Calculated properties

r2SCAN+rVV10 gives the band of the umbrella of CH3 bonded to N (2 modes per cell) at the reacting site before the step (O)2Hf(NEtMe)2* + H2O → (O)2Hf(NEtMe)(OH)* + HNEtMe (earlier: Hf(NEtMe)4 binds at O-H and loses NEtMe as HNEtMe, then the grafted group loses NEtMe as HNEtMe to another O-H) on amorphous SiO₂ slab bearing 4.1 OH per square nanometer of surface (1.5 nm² cell) (remark: such values missed their lab check in r2SCAN+rVV10; one small patch, and a learned potential made the glass) an intensity-weighted mean harmonic frequency of 1438 cm^-1. rev-vdW-DF2 predicts that the band of the antisymmetric N-H stretch of weakly hydrogen-bonded NH2 bonded to Si (mixed with the symmetric N-H stretch of hydrogen-bonded NH2 bonded to Si; one mode per cell) at the reacting site before the step N-H* + SiMe3(NMe2) → N-SiMe3* + HNMe2 on a-Si₃N₄ with 4.3 NH₂ sites/nm² and 4.3 NH sites/nm² (1.2 nm² cell) (remark: such values missed their lab check in r2SCAN+rVV10; one small patch, and a learned potential made the glass) has an ω_harm of 3408 cm^-1. r2SCAN+rVV10 gives the band of the W-O stretch of OH bonded to Ga and W (one mode per cell) at the reacting site after the step O-WF5* + H2O → O-WF4(OH)* + HF (earlier: WF6 binds at O-H and loses F as HF) on amorphous InGaZnO₄ slab bearing 6.9 OH per square nanometer of surface (1.2 nm² cell) (remark: such values missed their lab check in r2SCAN+rVV10; one small patch, and a learned potential made the glass; the product may have lower forms) an ω_harm of 422 cm^-1. DFT-PBEsol gives the band of the bend of OH bonded to two Hf (the 3rd highest in wavenumber of 3 such; 2 modes per cell) at the reacting site after the step N-H* + MoO2Cl2 → N-MoO2Cl* + HCl on aminated monoclinic HfO2(001), with 3.8 bridging NH2 and 3.8 bridging OH per nm² (1.1 nm² cell) (remark: such values missed their lab check in r2SCAN+rVV10; the product may have lower forms) an intensity-weighted mean harmonic frequency of 920 cm^-1.